| Compound | Symmetry | System | Method | Remark | Surface energy [J/m²] |
|---|---|---|---|---|---|
| Sr5W3O14 | Aea2, #41 | (111) surface plane | r2SCAN | may be polar | 0.96 |
| Na13Cd2 | P-1, #2 | (012) surface plane | r²SCAN+rVV10 | - | 0.31 |
| Ba5Ga2Bi | I4/mcm, #140 | (102) surface plane | r2SCAN | perhaps lowered by a distortion | 0.43 |
| Cr4AlB6 | Cmmm | (111) surface | r2SCAN | - | 2.43 |
| CsRh4Sb12 | Im-3, #204 | (100) surface plane | r2SCAN | - | 0.72 |
| InNb3O9 | P2_1, #4 | (102) surface plane | r2SCAN | perhaps lowered by a distortion | 0.77 |
| Sr14Sn3As12 | R3, #146 | (3-2-12) surface plane | r²SCAN+rVV10 | may be polar | 0.82 |
| RbTbCdTe3 | Cmcm | (130) surface | r²SCAN+rVV10 | - | 0.41 |
| La6WO12 | R-3, #148 | (0001) surface plane | r²SCAN+rVV10 | - | 0.87 |
| InSbTe3 | P2_1/m, #11 | (001) surface plane | r²SCAN+rVV10 | - | 0.15 |
| NaIn2Ga | P4/mmm, #123 | (201) surface plane | r²SCAN+rVV10 | - | 0.52 |
| Sr2Al7Ge | P4mm, #99 | (100) surface plane | r2SCAN | - | 0.78 |
| In2PbSe | I-42d, #122 | (111) surface plane | r²SCAN+rVV10 | - | 0.44 |
| β1-NiZn | P4/mmm | (201) surface, no spin | r2SCAN | - | 1.93 |
| BiSb3Se6 | R3m, #160 | (10-17) surface plane | r²SCAN+rVV10 | - | 0.39 |
| SmFe4Al8 | I4/mmm, #139 | (101) surface plane | r2SCAN | - | 1.80 |